First-principles data

SevenNet-0 (machine-learned potential) gives Ge6TeSe5 (space group Cm) a lowest optical phonon at the zone centre (negative if imaginary) of 47.55 cm⁻¹.

EAM (force field) gives intermetallic Fe2Co3Ni2 (space group C2/m) a lowest optical phonon at the zone centre (negative if imaginary) of 132.1 cm⁻¹.

DFT-PBEsol predicts that the magnesium lanthanum germanide Mg3La4Ge (space group P4/mmm) has a lowest optical phonon at the zone centre (negative if imaginary) of 44.26 cm⁻¹.

DFT (r2SCAN) predicts that intermetallic CoPdNi2 (space group R3m) has a lowest optical phonon at the zone centre (negative if imaginary) of 74.37 cm⁻¹.